ordered In₀.₅Ga₀.₅As, Ga PKA, CuAu-ordered zinc-blende lattice, recoiling atom coordinated by 4 As, 144-atom supercell at 0 K, launched roughly 3° away from [001] (55° from the nearest bonded neighbour), 1.9 Å impact parameter on the As atom 4.6 Å ahead, one trajectory, recoil energy 14.3 eV | r2SCAN molecular dynamics | closest Ga-In approach in the cell 2.89 Å | closest In-In approach in the cell 3.19 Å